Simulation summary

| formula | symmetry | system | method | remark | result |
|---|---|---|---|---|---|
| vapor-phase conversion of SiH2I2 and Zn(C2H5)2 into SiHI2CH2CH3 and ZnH(C2H5) by exchange of ligands | - | - | transition-state theory with Eckart tunneling on ωB97M-V//ωB97X-D3(BJ) | not checked against measurements | log10 of the reaction probability per collision (100 °C, high-pressure limit) -22.1; log10 of the reaction probability per collision (200 °C, high-pressure limit) -18.7; log10 of the reaction probability per collision (300 °C, high-pressure limit) -16.5; log10 of the reaction probability per collision (400 °C, high-pressure limit) -14.9 |
| a-Si3N4 with 4.3 NH2/nm² and 4.3 NH/nm² | - | reaction CHO2* + H* → HCOOH at a full inhibitor layer of HCOOH (bound by HCOOH + NH2* → CHO2* + NH3; 4.3 per nm²), 1.16 nm² cell | transition-state theory on optB88-vdW//r2SCAN+rVV10 | r2SCAN+rVV10 missed its lab check on layers' densities and losses; its edge-sharing tetrahedra may be unusually reactive; no saddle was found; one patch of a glass that a learned potential made; the loss may only thin the layer; the slab has a lower form; with estimated vibrations | log10 of the net rate per site in s⁻¹, ignoring competing reactions (150 °C) -37.4; log10 of the net rate per site in s⁻¹, ignoring competing reactions (250 °C) -27.0; log10 of the net rate per site in s⁻¹, ignoring competing reactions (350 °C) -20.1; log10 of the net rate per site in s⁻¹, ignoring competing reactions (450 °C) -15.0 |
| the gas-phase ion-pair formation e⁻ + RuCpH(CO) → RuCpH⁻ + CO⁺ + e⁻ | - | - | PBE0-D3(BJ)//ωB97X-D3(BJ) | not checked against measurements; a ground state's spin is unsure | thermochemical threshold energy at 0 K 15.74 eV |
| PbS | Fm-3m, no. 225 | brittle cleavage parallel to the (110) crystallographic plane, cut between atomic planes 2.11 Å apart, with Pb and S outermost on both sides | r²SCAN | - | traction (at a rigid opening of 0.15 Å) 3.63 GPa; traction (at a rigid opening of 0.3 Å) 5.87 GPa; traction (at a rigid opening of 0.45 Å) 7.04 GPa; traction (at a rigid opening of 0.6 Å) 7.46 GPa; traction (at a rigid opening of 0.64 Å) 7.48 GPa; traction (at a rigid opening of 0.8 Å) 7.26 GPa |
| dissociation of adsorbed CH3I into adsorbed CH3 and I on Rh(111) | - | - | optB88-vdW//rev-vdW-DF2 | the same calculation in rev-vdW-DF2 missed its lab check | activation barrier from the adsorbed reactant 0.43 eV; energy of the transition state relative to the gas-phase reactant -0.74 eV |
| amorphous TiO2 with 4.1 OH per 100 Å² of surface | - | HfCl4 adsorbed on a full inhibitor layer of butanethiol (bound by BuSH + OH* → C4H9S* + H2O; 2.7 per nm²), 1.46 nm² cell, gas at 10 Pa | transition-state theory on optB88-vdW//r2SCAN+rVV10 | not checked against measurements; one patch of a glass that a learned potential made; with estimated vibrations | log10 of the equilibrium fractional coverage by the intact molecule, ignoring reactions (250 °C) 0.0 |
| amorphous In-Ga-Zn oxide (In:Ga:Zn = 3:1:2) | - | O atom (bonded to 2 In and 1 Ga at 1.82 to 2.13 Å), defect-free, quenched sample 3 | r2SCAN with semicore states | such values missed their lab check; a learned potential made the glass | quadrupole coupling C_Q of ¹⁷O 4.68 MHz |
| bixbyite In2O3 | - | Li_In center, on the In site with 6 O neighbours at a mean 2.19 Å, net spin 1 μB at charge +1 and 0 μB at charge 0 | HISS | the same atoms are lower as another defect; this method missed its lab check | transition level above valence band (+1/0) 1.13 eV; transition level below conduction band (+1/0) 2.42 eV |
| bare Mo(110) slab | - | reaction [C6H5O]* + MoCl5 → Cl* + [C6H5O]MoCl4* at a full inhibitor layer of phenol (bound by phenol → C6H5O* + ½ H2; 2.6 per nm²), 1.54 nm² cell, gas at 10 Pa | transition-state theory on optB88-vdW//r2SCAN+rVV10 | not checked against measurements; each molecule is taken to wait as the bound ion; the adsorbed precursor is ionized, so this holds only at about one per cell; with estimated vibrations | log10 of the rate constant of the reaction from the adsorbed state in s⁻¹ (400 °C) 4.8 |
| CsCl-type HfOs | - | r2SCAN structure | r2SCAN + spin-orbit coupling | - | product ρλ of resistivity and mean free path (constant mean free path) 31.0 ×10⁻¹⁶ Ω m² |
| amorphous In-Ga-Zn oxide (In:Ga:Zn = 2:2:1) | - | O atom (bonded to 2 In and 1 Ga; to 3 In and 1 Ga without the defect; 3.66 Å from the defect) at interstitial H (charge +1; as a hydroxyl; nearest metals In at 2.3 Å, Ga at 2.6 Å, In at 2.6 Å, In at 2.7 Å and Ga at 2.9 Å) | r²SCAN | such values missed their lab check; a learned potential made the glass | quadrupole coupling C_Q of ¹⁷O 3.68 MHz; field-gradient asymmetry η 0.43 |
| unsupported (101) nanosheet comprising 10 cationic layers of t-ZrO2 (P42/nmc) | - | indexed on a 3.6 × 3.6 × 5.2 Å cell, bare | r2SCAN+rVV10 | not checked against measurements | mean bond length in cation layer 1 (counted from the surface, mean of both faces) 2.160 Å; mean bond length in cation layer 2 (counted from the surface, mean of both faces) 2.162 Å; mean bond length in cation layer 3 (counted from the surface, mean of both faces) 2.160 Å; mean bond length in cation layer 4 (counted from the surface, mean of both faces) 2.158 Å; mean bond length in cation layer 5 (counted from the surface, mean of both faces) 2.157 Å |
| ZnInGaO4 | R3m, no. 160 | Be_Zn center, ordered model, neutral, 1e20 defects/cm³, averaged over directions | PBEsol (partly with r2SCAN force constants) + T-matrix and Boltzmann transport | the same calculation in r2SCAN missed its lab check; the real, disordered material conducts heat much less well | lattice thermal conductivity at 200 K 35.0 W/(m K); lattice thermal conductivity at 400 K 15.0 W/(m K); lattice thermal conductivity at 600 K 9.53 W/(m K) |
| reactant complex of the gas-phase oxidative addition Mo(CH2CHCH2)Cp(CO) + HCl → MoH(CH2CHCH2)CpCl(CO) | - | singlet | ωB97X-D3(BJ) | - | entropy at 298 K and 1 bar relative to the separated reactants -139.9 J/(mol K); total Hirshfeld charge on the first reactant's atoms -0.20 e |
| Br atom adsorbed on the Si-terminated (112) surface of tetragonal MoSi2 | - | - | RPBE//rev-vdW-DF2 | the same calculation in rev-vdW-DF2 missed its lab check on binding energies | harmonic free energy of adsorption at 10 Pa (200 °C) -1.92 eV; harmonic free energy of adsorption at 10 Pa (300 °C) -1.72 eV; harmonic free energy of adsorption at 10 Pa (400 °C) -1.52 eV |
| Al2O3 | - | recoiling O atom, corundum structure, bonded to 4 Al, 190-atom cell at 0 K, kicked about 3° off the line of one of its bonds, away from that neighbour, 45° from pointing at a bonded neighbour, 60° from the c axis, on a line that passes 1.0 Å from the O atom 4.5 Å ahead, one trajectory after a recoil of 35.7 eV | r²SCAN | not checked against measurements | potential energy over the perfect crystal's (at the trajectory's highest frame) 25.68 eV |